First-principles data

AgAlS2 in Pna21, (010) surface, 3.9 Å film by LDA (remark: doubtful: it includes the strain energy of another functional's geometry) => E_surf 0.54 J m⁻²
InBiTe₂(11-20) in R-3m, #166, t_film = 9.0 Å by PET-OMat-S (machine-learned potential) => E_surf 0.20 J m⁻²
Cu2ZnI4 in I-42m, (101) surface, 15.9 Å film by r2SCAN+D3(BJ)-ATM => E_surf 0.21 J m⁻²
Sc₅SiS₄(110) in I4/m, #87, t_film = 11.6 Å by HSE06 (remark: doubtful: it includes the strain energy of another functional's geometry) => E_surf 0.86 J m⁻²
AgCu(001) in Cmmm, #65, t_film = 12.4 Å by r²SCAN => E_surf 1.32 J m⁻²
BaLaNi₂As₂(11-20) in P-3m1, #164, t_film = 6.2 Å by MACE-MPA-0 (machine-learned potential) => E_surf 0.92 J m⁻²
ordered In₀.₅Al₀.₅Se(010) in C2/c, #15, t_film = 12.1 Å by HSE06 => E_surf 0.19 J m⁻²
YHOS(010) in P2₁/m, #11, t_film = 7.7 Å by LDA (remark: doubtful: it includes the strain energy of another functional's geometry) => E_surf 0.95 J m⁻²
YTi₂Al₄(100) in I4/mmm, #139, t_film = 6.8 Å by PBEsol => E_surf 1.85 J m⁻²
ordered BaS₀.₂Se₀.₈(100) in Immm, #71, t_film = 6.9 Å by PBEsol => E_surf 0.73 J m⁻²
Ti₃TaIn₂(110) in P4/mmm, #123, t_film = 4.6 Å by r2SCAN+SOC => E_surf 1.73 J m⁻²
Ti2TaW2Mo4 in C2/m, (100) surface, 6.4 Å film by PBEsol => E_surf 3.36 J m⁻²
LaRh₂Si₂N(100) in I4/mmm, #139, t_film = 8.0 Å by r²SCAN => E_surf 1.87 J m⁻²
Ta₆W₅Al(001) in Immm, #71, t_film = 6.8 Å by r2SCAN+rVV10 => E_surf 3.53 J m⁻²
Co7Ga3 in C2/m, (010) surface, 6.0 Å film by HSE06 (remark: doubtful: it includes the strain energy of another functional's geometry) => E_surf 1.47 J m⁻²
AlAsO₄(100) in Cmmm, #65, t_film = 9.0 Å by HSE12 (remark: doubtful: it includes the strain energy of another functional's geometry) => E_surf 2.90 J m⁻²
ordered In₀.₂Al₀.₈As₀.₈Sb₀.₂(11-20) in R3m, #160, t_film = 4.1 Å by r2SCAN+SOC (remark: doubtful: it includes the strain energy of another functional's geometry) => E_surf 0.57 J m⁻²
Ga-III(110), t_film = 10.0 Å by r2SCAN+rVV10 => E_surf 0.80 J m⁻² [observed: Ga (Cmce): mean surface energy 0.77 J/m² (293 K)]
Nb₃Se₄(0001) in P6₃/m, #176, t_film = 3.4 Å by PBEsol => E_surf 0.76 J m⁻²
Rb₃K₂AgSb₂(10-10) in R-3m, #166, t_film = 8.7 Å by r²SCAN => E_surf 0.38 J m⁻²
CuCd₂InS₄(100) in I-42m, #121, t_film = 14.1 Å by r²SCAN => E_surf 1.01 J m⁻²
Pt₂AgTe₃(0001) in P-3m1, #164, t_film = 10.3 Å by PBEsol => E_surf 0.23 J m⁻²
Pd2ZnIn2 in P4/mbm, (100) surface, 3.4 Å film by PBEsol => E_surf 1.32 J m⁻²
KTlI₂(11-20) in R-3m, #166, t_film = 4.9 Å by LDA => E_surf 0.19 J m⁻²
Mn₂Pd₃(101) in I4/mmm, #139, t_film = 9.0 Å by HSE06 (remark: not the ground state; doubtful: it includes the strain energy of another functional's geometry) => E_surf 1.55 J m⁻²
ordered Mg₀.₂₅Zn₀.₇₅Se₀.₂₅Te₀.₇₅(010) in Cm, #8, t_film = 4.3 Å by PET-OMAD-S (machine-learned potential) => E_surf 0.26 J m⁻²
chlorargyrite (AgCl), (001)-oriented surface, t_film = 16.3 Å by LDA (remark: doubtful: it includes the strain energy of another functional's geometry) => E_surf 0.36 J m⁻²
CsAlSe₂(110) in Ama2, #40, t_film = 11.0 Å by PBEsol => E_surf 0.44 J m⁻²
BaCaGe in Pnma, (100) surface, 17.0 Å film by r2SCAN+SOC (remark: doubtful: it includes the strain energy of another functional's geometry) => E_surf 0.91 J m⁻²
Cs₂AgBiCl₆(100) in I4/m, #87, t_film = 3.8 Å by PET-OMAD-S (machine-learned potential) => E_surf 0.23 J m⁻²
Ti₂AlN(10-10) in P6₃/mmc, #194, t_film = 10.3 Å by LDA (remark: doubtful: it includes the strain energy of another functional's geometry) => E_surf 2.98 J m⁻²
AuSnSb in Pbca, (001) surface, 6.6 Å film by r²SCAN => E_surf 0.33 J m⁻²